At the r2SCAN+rVV10 level, SiMe3Cl adsorbed on hydroxylated monoclinic HfO2(-111), with 2.3 terminal OH, 2.3 bridging OH and 2.3 H2O per nm² (intact molecule, surface coverage 0.76 nm^-2) shows a shortest bond length between an Cl atom of the adsorbate and an Hf atom of the surface of 3.06 Å, a length of the shortest O-H···Cl H-bond, measured from the surface H atom to the acceptor of 2.56 Å, a maximum change in Si–Cl bond length upon adsorption of 0.042 Å and a maximum change in Si–C bond length upon adsorption of -0.012 Å.